HSE06 predicts that the complex formed by a Zr dopant on a La site and an O interstitial in hexagonal La2O3 in P-3m1, No. 164 (charge 0, spin 1/2, about Cs symmetry, nucleus: La with 7 O at 2.28 to 2.78 Å, 5.51 Å from the atom with the most spin) (remark: this charge is never the stable one; the isotropic part lacks core polarization) has a smallest-magnitude principal value of the ¹³⁹La hyperfine tensor of 3.42 MHz, a lanthanum-139 principal hyperfine constant A2 (second largest in magnitude) of 3.42 MHz and a largest-magnitude principal value of the ¹³⁹La hyperfine tensor of 5.16 MHz.